Calculated properties

* Li3O12RbTa4 [Im-3, #204]: r2SCAN meta-GGA distance to the next valence band 0.00 eV
* C9H15N5O3 [P-1, #2]: r2SCAN+rVV10 distance to the next valence band 0.14 eV
* CuS2Y [P212121, #19]: r2SCAN meta-GGA distance to the next valence band 0.00 eV
* monoclinic Ba2BiO6Ta: r2SCAN meta-GGA distance to the next valence band 1.44 eV
* Ca2O3Sr [P-3m1, #164]: r2SCAN meta-GGA distance to the next valence band 0.00 eV
* C14H12N6O6Zn [P21/c, #14]: r2SCAN+rVV10 distance to the next valence band 0.00 eV
* AlNaO8Si3 [Pc, #7]: r2SCAN meta-GGA distance to the next valence band 0.00 eV
* InO3Ta [C2/m, #12]: r2SCAN meta-GGA distance to the next valence band 0.20 eV
* C9H11N3O2S [Cc, #9]: r2SCAN+rVV10 distance to the next valence band 0.00 eV
* As2CeK2O6 [P-3m1, #164]: r2SCAN meta-GGA distance to the next valence band 0.08 eV
* Mg2Te3 [C2/c]: r2SCAN+rVV10 distance to the next valence band 0.22 eV
* ISbSr2 [R-3m, #166]: r2SCAN+rVV10 distance to the next valence band 0.00 eV